First-principles data

scattering in proportion to the density of states in r2SCAN with spin-orbit coupling gives half-Heusler TiPdSn (F-43m) (temperature: 300, doping: 20) a Seebeck coefficient with 10²⁰ electrons per cm³ at 300 K, with scattering in proportion to the density of states of -165 μV/K and a Seebeck coefficient with 10²⁰ holes per cm³ at 300 K, with scattering in proportion to the density of states of 197 μV/K.
scattering in proportion to the density of states in r2SCAN with spin-orbit coupling gives CoGa3 (P42/mnm) (temperature: 300, doping: 20) a Seebeck coefficient with 10²⁰ electrons per cm³ at 300 K, with scattering in proportion to the density of states of -19 μV/K and a Seebeck coefficient with 10²⁰ holes per cm³ at 300 K, with scattering in proportion to the density of states of -20 μV/K.